DFT results

Calculations on the point defect Li_Zr in monoclinic zirconia (P2₁/c) (charge -2, spin 1/2, about C1 symmetry, nucleus: Zr with 7 O at 2.05 to 2.25 Å, 2.23 Å from the atom with the most spin) with r²SCAN on HSE06 geometries (remark: this charge is never the stable one; the isotropic part is numerically unsure by about 3 MHz; the isotropic part lacks core polarization; in a test radical the isotropic part was over 25% off the all-electron value) yield a ⁹¹Zr Fermi contact term A_iso of 10.8 MHz.